At the hybrid DFT (HSE06) level, a free-standing 2D crystal of Bi₄Sb₂Te₉ shows a calculated largest spacing between adjacent energy levels near the Fermi level of 1.180 eV and a calculated occupied-unoccupied gap of 1.180 eV. At the MACE-MPA-0 (machine-learned potential) level, a neutral Mo monovacancy (V_Mo) (next to 6 Se) in Mo₂SSe₃ (space group P3m1) ((0001) biaxial strain ε = -1%, 24-atom cell, relative to the pure elements) (remark: doubtful: it includes the strain energy of another functional's geometry) shows a formation energy E_f of 3.71 eV.